Task: estimate the r²SCAN+rVV10 result for TlY5Se4 [I4/m].
Answer: density 6.41 g/cm³, energy above competing phases 1 meV/atom, cohesive energy 5.24 eV/atom and states at Fermi level 0.33 per eV per atom

Q: What does r²SCAN+rVV10 give for Cd₅OS₄ [I-4]?
A: The density is 5.13 g/cm³, the energy above competing phases is 43 meV/atom and the cohesive energy is 3.01 eV/atom.

Q: What does DFT-r2SCAN give for O₈Sn₃Zn₂ [P4₃32]?
A: The density is 6.30 g/cm³, the energy above competing phases is 43 meV/atom and the cohesive energy is 4.48 eV/atom.

Q: What does r²SCAN+rVV10 give for AuBi₂Ni [P-3m1]?
A: The density is 12.66 g/cm³, the cohesive energy is 3.47 eV/atom and the states at Fermi level is 0.44 per eV per atom.

Task: estimate the DFT-r2SCAN result for BeSe₄Zn₃ [P-43m].
Answer: density 5.09 g/cm³, energy above competing phases 17 meV/atom and cohesive energy 3.15 eV/atom

Task: estimate the DFT-r2SCAN result for AlGd₃O₆ [Cmc2₁].
Answer: density 7.24 g/cm³, energy above competing phases 12 meV/atom and cohesive energy 6.91 eV/atom

Task: estimate the r²SCAN+rVV10 result for AgAl₂CuS₄ [I-4].
Answer: density 3.76 g/cm³, energy above competing phases 15 meV/atom and cohesive energy 4.31 eV/atom

Q: What does r²SCAN+rVV10 give for Au₄Bi₄Cs [P4₂/nmc]?
A: The density is 11.48 g/cm³, the energy above competing phases is 2 meV/atom, the cohesive energy is 3.02 eV/atom and the states at Fermi level is 0.26 per eV per atom.

Task: estimate the DFT-r2SCAN result for Hf₂Ni [I4/mcm].
Answer: density 13.04 g/cm³, energy above competing phases 13 meV/atom, cohesive energy 6.16 eV/atom and states at Fermi level 0.65 per eV per atom

Q: What does r²SCAN+rVV10 give for Chevrel-phase Mo₆NdSe₈?
A: The density is 7.25 g/cm³, the energy above competing phases is -1 meV/atom and the states at Fermi level is 0.51 per eV per atom.

Task: estimate the DFT-r2SCAN result for PPt₅W [P4/mmm].
Answer: density 18.39 g/cm³, energy above competing phases 160 meV/atom, cohesive energy 5.89 eV/atom and states at Fermi level 0.73 per eV per atom

Q: What does r²SCAN+rVV10 give for chalcopyrite ZnSnAs2 [I-42d]?
A: The density is 5.55 g/cm³, the energy above competing phases is -98 meV/atom and the cohesive energy is 3.07 eV/atom.
Experiment gives it a density of 5.53 g/cm³ (298 K, pycnometry).